Computed values

With ωB97X-D3(BJ), we obtain for the gas-phase protolysis Rh(EtCp)(CO)2 + HI → RhI(CO)2 + EtCpH (EtCpH: 1-ethylcyclopentadiene) a length of the newly formed Rh–I bond in the first product of 2.53 Å, a first-product Mayer bond order for the newly created Rh–I bond of 0.92, a q_Rh (Hirshfeld, product 1) of 0.21 e, a newly formed H–C bond distance in product 2 of 1.11 Å and a H–C Mayer bond order in the second product (new bond) of 0.92.
With ωB97X-D3(BJ), we obtain for the gas-phase conversion of RhCl(PF3)2 to RhI(PF3)2 via protonolysis by HI with release of HCl a length of the newly formed Rh–I bond in the first product of 2.54 Å, a first-product Mayer bond order for the newly created Rh–I bond of 0.95, a q_Rh (Hirshfeld, product 1) of 0.08 e, a newly formed H–Cl bond distance in product 2 of 1.28 Å and a H–Cl Mayer bond order in the second product (new bond) of 0.99.
Calculations on the gas-phase protolysis Rh(cod)Cp + HI → Rh(cod)I + CpH (cod: 1,5-cyclooctadiene) with ωB97X-D3(BJ) yield a length of the newly formed Rh–I bond in the first product of 2.56 Å, a first-product Mayer bond order for the newly created Rh–I bond of 0.90, a q_Rh (Hirshfeld, product 1) of 0.31 e, a newly formed H–C bond distance in product 2 of 1.11 Å and a H–C Mayer bond order in the second product (new bond) of 0.92.